Crystal  Symmetry  Case  Functional  Lattice constant a [Å]  Lattice constant c [Å]  Density [g/cm³]  Mean distance to the nearest neighbour [Å]  Shortest distance from Te to its first shell of neighbours [Å]  Longest distance from Te to its first shell of neighbours [Å]
CrPd5Te  P4/mmm  pressure: 8 GPa  r2SCAN  3.908  7.379  10.49  2.666  2.636  2.636